Computed values

At the r²SCAN-D4//ωB97X-D3(BJ) level, the gas-phase dissociation CF2CFCF2 → CF2=C=CF2 + F (parent molecule: pentafluoroallyl radical) (remark: not checked against measurements) shows a 0 K bond dissociation energy of 2.93 eV.

At the r²SCAN-D4//ωB97X-D3(BJ) level, the gas-phase dissociation YCp → Y + Cp (remark: not checked against measurements; a ground state's spin is unsure; an atom's spin-orbit lowering may be too small) shows a 0 K bond dissociation energy of 3.69 eV.